First-principles data

Within PET-OMAD-S (machine-learned potential), zinc-blende CdTe [F-43m] (-1.2% biaxial strain in the (001) plane) is found to have a lowest Γ-point phonon frequency excluding acoustic modes (imaginary reported as negative) of 144.9 cm⁻¹.
Within vdW-DF2, In₂CS [R3m, no. 160] is found to have a lowest Γ-point phonon frequency excluding acoustic modes (imaginary reported as negative) of 61.61 cm⁻¹.
hcp Ru [P63/mmc] (+3% biaxial strain in the (10-10) plane) was studied in GFN1-xTB (tight binding), where its lowest Γ-point phonon frequency excluding acoustic modes (imaginary reported as negative) equals 117.4 cm⁻¹.
Within Vashishta (force field), SiO2 [P6422] (+1.6% biaxial strain in the (0001) plane, other dimensions held) is found to have a lowest Γ-point phonon frequency excluding acoustic modes (imaginary reported as negative) of -86.54 cm⁻¹.